Calculations on vanadium on the Zr site in m-ZrO2 (in its lowest form at each charge) with DD-r2SCAN (remark: the supercell may bias an open shell's anisotropy; not checked against measurements) yield a slope of the formation energy with tensile biaxial strain in the (001) plane (charge -1, Fermi level at the valence band top) of 36 meV/% and a slope of the formation energy with tensile strain under uniaxial stress along [100] (charge -1, Fermi level at the valence band top) of -30 meV/%.